tetragonal BaO2 (space group I4/mmm), +1.5% strain along [001], no Poisson relaxation by r2SCAN meta-GGA (remark: doubtful: two programs disagree under PBEsol) -> minimum distance from Ba to its nearest neighbors 2.738 Å
LiNiRhTa (space group I-4m2) by r2SCAN meta-GGA -> atomic volume 13.4 A^3/atom
SnTaSSe3 (space group P3m1) by HISS+SOC -> near-Fermi-level density of states (DOS, window half-width ≈ 0.2 eV) 0.285 states/eV per atom
TlPN2 (space group Fd-3m) by DFT (PBEsol) -> isotropic Poisson ratio (VRH) 0.269, longitudinal wave velocity of the polycrystalline aggregate 6.203 km/s, speed of sound (shear waves, polycrystal) 3.486 km/s, Debye temperature Θ_D from the average sound velocity 489.9 K
BiZr2Sb (space group R3m), -2.25% strain applied along the [0001] axis by DFT (PBEsol) -> lowest zone-center optical phonon frequency (negative if imaginary) 109.2 cm⁻¹
CuNCO (space group P21/m) by rev-vdW-DF2 -> effective mass of electrons 1.21 m_e
In2Ga3N3Bi2 (space group R3m) by DFT (PBEsol) -> atomic volume 18.7 A^3/atom
TiTa2Ru (space group I4/mmm) by DFT (PBEsol) -> electrical resistivity at 300 K 15.0 μΩ cm